GGA-PBEsol predicts that tetragonal WCu2Ni (#123) (on the lattice of WRu2Ni) has a density of states within about 0.2 eV of the Fermi level of 1.295 states/eV per atom, a mean Fermi velocity of 2.081 10⁵ m/s, a spin polarisation near the Fermi level of -23.75 % and a largest spin moment on one atom of 0.882 μB. r²SCAN gives tetragonal Hf4RhZn (#123) a density of states within about 0.2 eV of the Fermi level of 0.574 states/eV per atom, a Drude plasma energy (mean over directions) of 4.050 eV, a Drude plasma energy (in the basal plane) of 4.499 eV, a Drude plasma energy (along c) of 2.953 eV, a resistivity times mean free path, ρλ (mean over directions) of 14.40 10⁻¹⁶ Ω m² and a resistivity times mean free path, ρλ (in the basal plane) of 11.87 10⁻¹⁶ Ω m². HSE gives orthorhombic AuSn (#63) a density of states within about 0.2 eV of the Fermi level of 0.400 states/eV per atom and a mean Fermi velocity of 11.50 10⁵ m/s. r²SCAN+D3(BJ) gives tetragonal Rh3Cu2In (#123) a density of states within about 0.2 eV of the Fermi level of 0.825 states/eV per atom, a spin polarisation near the Fermi level of -41.07 % and a largest spin moment on one atom of 0.871 μB. SCAN predicts that rhombohedral Nb2GaC (niobium gallium carbide) (#166) has a density of states within about 0.2 eV of the Fermi level of 0.428 states/eV per atom, a mean Fermi velocity of 5.097 10⁵ m/s and an energy relative to the R3m structure of 94.92 meV/atom. optB86b-vdW predicts that tetragonal Ti4Pd (#139) has a density of states within about 0.2 eV of the Fermi level of 1.398 states/eV per atom. r²SCAN gives cubic MgNiCuSn (#216) a density of states within about 0.2 eV of the Fermi level of 0.284 states/eV per atom, a mean Fermi velocity of 9.204 10⁵ m/s, a Drude plasma energy (mean over directions) of 6.520 eV and a resistivity times mean free path, ρλ (mean over directions) of 10.83 10⁻¹⁶ Ω m². TASK gives CsCl-type ruthenium monosilicide (-1.2% uniaxial strain along [111]) a density of states within about 0.2 eV of the Fermi level of 0.079 states/eV per atom.